r2SCAN gives an O atom (bonded to 3 Ga; 3.76 Å from the defect) at interstitial H (charge +1; as a hydroxyl; nearest metals Ga at 2.4 Å, Ga at 2.4 Å, Ga at 2.8 Å, Zn at 2.9 Å and Ga at 3.0 Å) in amorphous Ga-Zn-O with Ga:Zn = 5:1 (remark: not checked against measurements; a learned potential made the glass; without the cell's charged background, about 0.2 eV higher per unit of positive charge; with the core hole its sign may differ) an initial-state O 1s core-level shift (CLS) from the mean O binding energy in the defect-free film of -0.29 eV and an initial-state contribution to the O 1s binding energy shift, referenced to the same atom with no defect present of 0.00 eV.
r2SCAN gives an O atom (bonded to 3 In and 1 Zn; 3.85 Å from the defect) at interstitial H (charge -1; as a hydroxyl; nearest metals In at 2.2 Å, In at 2.5 Å, Zn at 2.5 Å, In at 2.9 Å and Zn at 3.2 Å) in amorphous In-Zn-O with In:Zn = 2:1 (remark: not checked against measurements; a learned potential made the glass; it may ionize in a larger cell; metals trap two of the electrons, and in HSE06 such forms are almost never as stable as charge +1; without the cell's charged background, about 0.2 eV higher per unit of positive charge; with the core hole its sign may differ) an initial-state O 1s core-level shift (CLS) from the mean O binding energy in the defect-free film of 0.41 eV and an initial-state contribution to the O 1s binding energy shift, referenced to the same atom with no defect present of 0.17 eV.
r2SCAN gives an O atom (of a hydroxyl; neighbours Ga at 1.90 Å (which has 4 O), Zn at 1.98 Å (4 O), Zn at 2.46 Å (3 O); H at 0.987 Å; 0.99 Å from the defect) at interstitial H (charge -1; as a hydroxyl; nearest metals Ga at 2.4 Å, Zn at 2.5 Å, Zn at 2.6 Å, Zn at 2.6 Å and Ga at 2.7 Å) in amorphous Ga-Zn-O with Ga:Zn = 2:1 (remark: not checked against measurements; a learned potential made the glass; metals trap two of the electrons; includes a lasting rearrangement of the glass; without the cell's charged background, about 0.2 eV higher per unit of positive charge; with the core hole its sign may differ) an initial-state O 1s core-level shift (CLS) from the mean O binding energy in the defect-free film of 0.96 eV and an initial-state contribution to the O 1s binding energy shift, referenced to the same atom with no defect present of 1.28 eV.
r2SCAN predicts that an O atom (bonded to 3 Ga; to 2 Ga without the defect; 2.34 Å from the defect) at interstitial H (charge -1; as H on metal; nearest metals Ga at 1.6 Å, Ga at 1.6 Å, Ga at 2.5 Å, Ga at 3.1 Å and Ga at 3.3 Å) in amorphous indium gallium zinc oxide with an atomic ratio of In:Ga:Zn = 1:4:1 (remark: not checked against measurements; a learned potential made the glass; usually not the lowest form at this charge; includes a lasting rearrangement of the glass; without the cell's charged background, about 0.2 eV higher per unit of positive charge; with the core hole its sign may differ) has an initial-state O 1s core-level shift (CLS) from the mean O binding energy in the defect-free film of -0.30 eV and an initial-state contribution to the O 1s binding energy shift, referenced to the same atom with no defect present of 0.16 eV.